r2SCAN+U run on pseudobrookite ferric titanate finished: lead of the best altermagnetic order over the best other = -89.9 meV per magnetic atom
r2SCAN+U run on chromium(II,III) fluoride (Cr2F5) (space group No. 15) finished: lead of the best altermagnetic order over the best other = -0.6 meV per magnetic atom